Task: estimate the r2SCAN+U result for Pb₂MoO₄ [P4̄2₁c].
Answer: theoretical E_g^dir 1.54 eV and theoretical band gap in the presence of spin-orbit coupling 1.50 eV

Task: estimate the DFT (r2SCAN) result for BaPtO3 [P63cm] (temperature: 300).
Answer: r2SCAN Boltzmann-transport lattice thermal conductivity κ_l along the best-conducting direction at room temperature 23.54 W m⁻¹ K⁻¹, r2SCAN-BTE orientationally averaged lattice thermal conductivity at room temperature in the isotopically pure limit 10.22 W m⁻¹ K⁻¹, 4-phonon to total scattering rate ratio for heat-carrying modes (phonon BTE, r2SCAN, 300 K) 5.6 %, Λ at κ_cum/κ_L = 0.5 (r2SCAN phonon BTE, 300 K) 31.0 nm, r2SCAN-BTE κ_l ∥ a at room temperature 1.98 W m⁻¹ K⁻¹ and BTE-calculated b-direction phonon thermal conductivity κ_ph at room temperature in r2SCAN 1.98 W m⁻¹ K⁻¹

Task: estimate the r2SCAN+U+rVV10 result for titanium(IV) fluoride [I4/mmm] (no spin).
Answer: density ρ 3.49 g/cm3
In experiments on TiF4 (Pnma), the density is 2.8 g/cm³ (298 K).

Task: estimate the AMSET without the carriers' screening of phonons (r2SCAN's bands fitted to HSE06's, with spin-orbit coupling) result for Cu₂HgTiSe₄ [P4̄2m] (temperature: 600, bands: hse06, carriers: holes, doping: 19).
Answer: hole mobility at 600 K (AMSET) 17 cm²/Vs, hole drift mobility along the second-best axis at T = 600 K from AMSET 16 cm²/Vs, relative contribution of polar optical phonons to hole scattering in the pure crystal at 600 K 97 %, hole POP scattering rate at 600 K (undoped crystal) 107.1 per ps, AMSET-calculated mobility at 600 K for a hole concentration of 10¹⁹ cm⁻³ 13 cm²/Vs and p-type conductivity at p = 10¹⁹ cm⁻³ and 600 K (AMSET) 21 S/cm

Task: estimate the DFT (r2SCAN) result for LaSb2Te5 [P4/nmm].
Answer: rms group velocity of electrons at the Fermi energy 12.49 10⁵ m/s, plasma frequency ω_p along a 8.21 eV, plasma frequency ω_p along b 8.21 eV, c-axis plasma frequency 1.46 eV and difference between the maximum and minimum plasma frequencies (r2SCAN) 6.74 eV

Q: What does DFT (PBEsol) give for LiAl2C2 [P-3m1]?
A: The shear modulus G is 56 GPa and the modulus of elasticity in tension is 141 GPa.

Task: estimate the DFT (r2SCAN) result for RbTaS₂ [P6₃/mmc].
Answer: shear modulus G 51 GPa and modulus of elasticity in tension 127 GPa

Q: What does r2SCAN+rVV10 give for Hg₈Mo₃O₁₃ [P2/c]?
A: The atomic volume is 16.6 A^3/atom.

Task: estimate the r2SCAN, from the optical spectrum result for Cu₃BS₄ [P4̄3m].
Answer: ω_p,intra 3.13 eV

Task: estimate the DFT (r2SCAN) result for the lutetium orthoborate (301̄) surface [C2/c].
Answer: surface energy per unit area 0.81 J m-2

Task: estimate the r2SCAN, with independent particles result for MnNi₇ [Fm3̄m].
Answer: extinction coefficient k of the film at 193 nm 1.89, thin-film refractive index (n) at λ = 193 nm 0.95 and thickness for OD 3 at 193 nm 60 nm

Q: What does hybrid DFT (HSE06) give for GeOF₂ [C2/c]?
A: The net magnetic moment μ is 0.00 μB/atom.